Simulation summary

PBE run on CaMg2AsN (C2/m) (remark: doubtful: the cell and its end members may not have kept one structure) finished: energy of mixing from CaMg2N2 and CaMg2As2 in the P-3m1 structure = 130.2 meV/atom